DFT results

With DFT-PBEsol, we obtain for a neutral O vacancy (V_O) (4-fold site) in HfO6SnSr2 (I4/m, No. 87) (30-atom simulation cell) a largest shift of a host atom of 0.318 Å.
With rev-vdW-DF2, we obtain for the neutral W self-interstitial (W_i) in tungstenite (S2W) (P6_3/mmc, No. 194) (24-atom simulation cell) a largest shift of a host atom of 0.972 Å.